[r2SCAN] Ag2Zn4Al3 [C2/m]: single-crystal elastic constant C11 = 158 GPa, single-crystal elastic constant C12 = 64.3 GPa, single-crystal elastic constant C13 = 72.5 GPa, single-crystal elastic constant C22 = 122 GPa, single-crystal elastic constant C23 = 65.9 GPa, single-crystal elastic constant C33 = 132 GPa
[r2SCAN] AgCu4(AsO4)3 [C2/c]: single-crystal elastic constant C44 = 19.6 GPa, single-crystal elastic constant C55 = 39.0 GPa, single-crystal elastic constant C66 = 50.9 GPa, single-crystal elastic constant C15 = 38.9 GPa, single-crystal elastic constant C25 = 20.5 GPa, single-crystal elastic constant C35 = 17.9 GPa
[r2SCAN] VFe3Ni4 [I4/mmm]: single-crystal elastic constant C11 = 251 GPa, single-crystal elastic constant C12 = 176 GPa, single-crystal elastic constant C13 = 138 GPa, single-crystal elastic constant C33 = 322 GPa, single-crystal elastic constant C44 = 130 GPa, single-crystal elastic constant C66 = 166 GPa
[r2SCAN] NH4NaLi2(SO4)2 [C2]: single-crystal elastic constant C46 = -1.8 GPa
[r2SCAN] HfTi3Bi [C2/m]: single-crystal elastic constant C46 = 0.4 GPa
[r2SCAN] Sr2Ga3Ge [Pmm2]: single-crystal elastic constant C44 = 32.8 GPa, single-crystal elastic constant C55 = 55.3 GPa, single-crystal elastic constant C66 = 32.9 GPa
[r2SCAN] Y3Al5 [Cmcm]: single-crystal elastic constant C11 = 124 GPa, single-crystal elastic constant C12 = 43.3 GPa, single-crystal elastic constant C13 = 48.4 GPa, single-crystal elastic constant C22 = 133 GPa, single-crystal elastic constant C23 = 37.6 GPa, single-crystal elastic constant C33 = 121 GPa
[r2SCAN] HoMoC2 [Pnma]: single-crystal elastic constant C44 = 123 GPa, single-crystal elastic constant C55 = 137 GPa, single-crystal elastic constant C66 = 124 GPa